Calculated properties

Within MACE-MPA-0 (machine-learned potential), Ti4CoMgO8 [F-43m] is found to have a bulk modulus of 181 GPa.
An atomically thin sheet of GaIn5Se6 (+4.8% biaxial strain in its plane) was studied in HSE06@PBE, where its calculated direct band gap equals 1.357 eV.